Simulation summary

formula & system & functional & remark & core-level Cu 2p3/2 binding energy (from the Fermi level, calibrated to one measured line) [eV] & core-level Cu 2p3/2 binding-energy shift (relative to the substrate's own line) [eV] \\
\hline
Cu(111) (clean surface) & surface Cu atom (bonded to 9 Cu, and to Ru of the adsorbate; level with the adsorbate-free surface's top heavy atom) beside the adsorbed product of the step RuO4 → RuO3* + O*, surface coverage 1.14 nm⁻² & RPBE ΔSCF on r2SCAN+rVV10 geometries & its lab check passed, but had no case like this; the product may have lower forms & 932.70 & -0.11 \\